Simulation summary

Task: estimate the DFT (r2SCAN) result for Gd-155 Mossbauer data on hexagonal Gd2Mn3Cu9P7 in P-6.
Answer: mean isomer shift against a source in SmPd3 0.66 mm/s

Q: What does DFT (r2SCAN) give for tetragonal Sc2Ru5B2As in P4/mbm?
A: The mean Bader charge (Sc) is 1.58 e, the mean Bader charge (Ru) is -0.45 e, the mean Bader charge (B) is -0.35 e and the mean Bader charge (As) is -0.23 e.

Task: estimate the DFT (r2SCAN) result for tetragonal Y2RuSi2 in P4/mbm.
Answer: absorption of a small sphere in water (400 to 700 nm) 15 μm²/μm³ and absorption of a small sphere in water (700 to 1350 nm) 6.6 μm²/μm³

Q: What does DFT (r2SCAN) give for tetragonal CaNi9Si2 in I41/amd?
A: The states at the Fermi level is 0.86 per eV per atom.

Task: estimate the DFT (r2SCAN) result for tetragonal Sc4Au5In in P4/mmm.
Answer: states at Fermi level with spin-orbit coupling 0.51 per eV per atom

Q: What does DFT (r2SCAN) give for Y3Co2In3 in Amm2?
A: The electrons per atom (filled shells, Y 4d) is 2.2, the band centre from the Fermi level (filled shells, Y 4d) is -1.95 eV, the electrons per atom (filled shells, Co 3d) is 7.8, the band centre from the Fermi level (filled shells, Co 3d) is -2.03 eV, the electrons per atom (filled shells, In 5s) is 1.1 and the band centre from the Fermi level (filled shells, In 5s) is -5.78 eV.

Task: estimate the DFT (r2SCAN) result for cubic lithium zinc chloride (Li2ZnCl4) in Fd-3m.
Answer: field gradient's asymmetry (Cl) 0.00, quadrupole coupling size (Cl) 23.0 MHz and highest NQR line (Cl) 11.5 MHz

Task: estimate the hybrid DFT (HSE06) result for orthorhombic yttrium oxyborate (Y3BO6) in Cmc21.
Answer: calculated band gap 6.09 eV

Task: estimate the r2SCAN+U result for La2AlVO6 in P21/c.
Answer: electron effective mass 2.60 m_e

Task: estimate the DFT (r2SCAN) result for the 193Ir Mössbauer spectrum of CaIrVO6 in C2/c.
Answer: isomer shift against Ir metal (Ir) 0.14 mm/s

Task: estimate the r2SCAN+rVV10 result for C18H13Br3N2O in P-1.
Answer: hole mass (at 20° from [11−1]) 12 m_e, hole mass (at 5° from [1−11]) 16 m_e and hole mass (at 7° from [011]) 44 m_e

Task: estimate the r2SCAN+rVV10 result for triclinic K3Gd(C2O4)3·3H2O in P-1.
Answer: elastic constant (C45) 0.8 GPa, elastic constant (C46) 4.0 GPa and elastic constant (C56) 4.0 GPa